Calculations on Ta2WB6 [R-3m] with WC yield a ΔHf of -0.50 eV per atom.
With hybrid DFT (HSE06), we obtain for KTlSe3 [Cmc21] a calculated band gap of 1.17 eV.
Calculations on Pd2P [Fm-3m] with optB88-vdW yield an electronic density of states near the Fermi level (within about 0.4 eV) of 0.696 states/eV per atom.
Calculations on the (11-20) surface of TaMo2CN2 [P-6m2] (8.7 Å film) with DFT (r2SCAN) yield a surface energy σ of 3.05 J m⁻².